Q: What does PBE give for a sheet of NbSe₂?
A: The softest optical mode frequency at q = 0 (negative if unstable) is 122.2 cm-1.

Q: What does EAM (force field) give for TaW (space group #65) (-3% [010] uniaxial strain)?
A: The softest optical mode frequency at q = 0 (negative if unstable) is 103.8 cm-1.

Q: What does RPBE give for Li₆CdCl₈ (space group #225)?
A: The softest optical mode frequency at q = 0 (negative if unstable) is 74.31 cm-1.

Q: What does PET-OMat-S (machine-learned potential) give for Ca₃Cu₂FeO₆ (space group #123)?
A: The softest optical mode frequency at q = 0 (negative if unstable) is 73.73 cm-1.

Task: estimate the SevenNet-l3i5 (machine-learned potential) result for La₂NiSiO₆ (space group #2).
Answer: softest optical mode frequency at q = 0 (negative if unstable) 54.32 cm-1

Q: What does PBEsol give for cubic PbTiO₃?
A: The softest optical mode frequency at q = 0 (negative if unstable) is -147.0 cm-1 and the one-third of the trace of the high-frequency dielectric tensor is 8.634.
In the lab, PbTiO3 (P4mm) shows an electronic permittivity of 7 (300 K).

Q: What does PBE+D3(BJ) give for WSeTe (space group #186) (+0.75% equibiaxial strain in (0001))?
A: The softest optical mode frequency at q = 0 (negative if unstable) is 27.11 cm-1.

Task: estimate the PBEsol result for InAlPSb (space group P3m1).
Answer: softest optical mode frequency at q = 0 (negative if unstable) 46.24 cm-1

Q: What does PBE give for zabuyelite (Li₂CO₃) (space group #15) (-2.25% equibiaxial strain in (100))?
A: The softest optical mode frequency at q = 0 (negative if unstable) is 102.0 cm-1, the one-third of the trace of the high-frequency dielectric tensor is 2.419 and the orientationally averaged refractive index in the long-wavelength limit is 1.555.
In the lab, unstrained Li2CO3 (monoclinic, C2/c) shows a refractive index of 1.43 (at 589 nm, lower of two listed values).

Task: estimate the MACE-MPA-0 (machine-learned potential) result for Sc₂In₂BN₅ (space group #160).
Answer: softest optical mode frequency at q = 0 (negative if unstable) -561.8 cm-1

Q: What does PET-OMat-S (machine-learned potential) give for BaB₆ (space group #221) (+3% equibiaxial strain in (111))?
A: The softest optical mode frequency at q = 0 (negative if unstable) is 145.9 cm-1.

Q: What does PET-OMAD-S (machine-learned potential) give for Al₃AsSb₂ (space group #156)?
A: The softest optical mode frequency at q = 0 (negative if unstable) is 44.23 cm-1.

Q: What does PET-OMat-S (machine-learned potential) give for LaGa₃Te₄ (space group #97)?
A: The softest optical mode frequency at q = 0 (negative if unstable) is -58.34 cm-1.

Task: estimate the SevenNet-0 (machine-learned potential) result for Co2ZrSi2 (space group I4/mmm) (-1.5% uniaxial strain along [110]).
Answer: softest optical mode frequency at q = 0 (negative if unstable) 130.8 cm-1

Task: estimate the PET-OMat-S (machine-learned potential) result for MgHg₃Zn₂Te₆ (space group #156).
Answer: softest optical mode frequency at q = 0 (negative if unstable) 16.21 cm-1

Q: What does PET-OMat-S (machine-learned potential) give for Au₃AgSb (space group #10)?
A: The softest optical mode frequency at q = 0 (negative if unstable) is 16.04 cm-1.

Task: estimate the PET-OMAD-S (machine-learned potential) result for Ge₅C₇ (space group #25).
Answer: softest optical mode frequency at q = 0 (negative if unstable) 69.90 cm-1

Task: estimate the PBE result for a sheet of HgI₂.
Answer: softest optical mode frequency at q = 0 (negative if unstable) 23.86 cm-1

Q: What does GFN1-xTB (tight binding) give for InGaN2 (space group P3m1)?
A: The softest optical mode frequency at q = 0 (negative if unstable) is 78.82 cm-1.

Q: What does PBE give for alpha-NaCoO₂ (external pressure of 10 GPa)?
A: The softest optical mode frequency at q = 0 (negative if unstable) is 223.5 cm-1.

Task: estimate the PET-OMat-S (machine-learned potential) result for TaNi3 (space group Fm-3m).
Answer: softest optical mode frequency at q = 0 (negative if unstable) 155.8 cm-1

Task: estimate the PBEsol result for a sheet of BiSbSe₃.
Answer: softest optical mode frequency at q = 0 (negative if unstable) 45.36 cm-1

Q: What does PBEsol give for alpha-Ti (space group P63/mmc) (+1% biaxial strain in the (0001) plane)?
A: The softest optical mode frequency at q = 0 (negative if unstable) is 125.8 cm-1.

Task: estimate the PET-OMat-S (machine-learned potential) result for Fe₂Co₃Ni₃ (space group #166).
Answer: softest optical mode frequency at q = 0 (negative if unstable) 97.38 cm-1

Task: estimate the PET-OMat-S (machine-learned potential) result for RuNiAl₂ (space group #123) (+3% (001) biaxial strain, out-of-plane dimension fixed).
Answer: softest optical mode frequency at q = 0 (negative if unstable) 137.5 cm-1

Task: estimate the rVV10 result for MgLi₂ (space group #227).
Answer: softest optical mode frequency at q = 0 (negative if unstable) 75.08 cm-1

Q: What does MACE-MPA-0 (machine-learned potential) give for TiSiCSn (space group #31) (remark: doubtful: it relaxed to a cell whose proportions differ from the given one's by over 8%)?
A: The softest optical mode frequency at q = 0 (negative if unstable) is 43.50 cm-1.

Q: What does revPBE+D3(BJ) give for ZnSnN₂ (space group #156)?
A: The softest optical mode frequency at q = 0 (negative if unstable) is 92.62 cm-1.

Q: What does LDA give for KHF2 (space group I4/mcm) (+0.75% uniaxial strain along [100])?
A: The softest optical mode frequency at q = 0 (negative if unstable) is 102.0 cm-1, the one-third of the trace of the high-frequency dielectric tensor is 2.025 and the orientationally averaged refractive index in the long-wavelength limit is 1.423.
As measured, unstrained KHF2 (I4/mcm) has a refractive index of 1.327 (at 589 nm, least principal value).

Task: estimate the PBE+D3(BJ) result for AgO₄I (space group #121) (-1% equibiaxial strain in (001)).
Answer: softest optical mode frequency at q = 0 (negative if unstable) 66.98 cm-1

Task: estimate the PET-OMat-S+D3(BJ) (machine-learned potential) result for Zn2SeTe (space group P3m1) (+3% biaxial strain in the (0001) plane).
Answer: softest optical mode frequency at q = 0 (negative if unstable) 39.85 cm-1

Task: estimate the PBEsol result for AgAlS₂ (space group #160).
Answer: softest optical mode frequency at q = 0 (negative if unstable) 12.52 cm-1